Computed values

formula; symmetry; method; bulk modulus B [GPa]
Nb4P4SeS3; C2; PET-MAD-S 1.6 (machine-learned potential); 131